Computed values

Crystal, Space group, Case, Method, Result
CdGeN2, P3m1, -, PET-OMAD-S (machine-learned potential), incompressibility 127 GPa
(010)-oriented monoclinic HfO2 surface, "P21/c, #14", 10.4-Å-thick slab, DFT-PBE, ionization potential 3.67 eV
D019 YAl3, -, "point defect Sn_Al, 1/18 substitution", DFT-PBEsol, N(E) within ~0.4 eV of E_F 0.296 states/eV per atom
(11-20)-oriented ordered Cd0.5Mg0.5S surface, "P3m1, #156", 8.2-Å-thick slab, DFT-PBEsol, surface energy σ 0.48 J/m^2